Computed values

CuGePSe (R3m, rhombohedral), (11$\bar{2}$0) face, 17.3-Å-thick slab by DFT (LDA) → average DOS within approximately ±0.2 eV of the Fermi level 0.193 states/eV per atom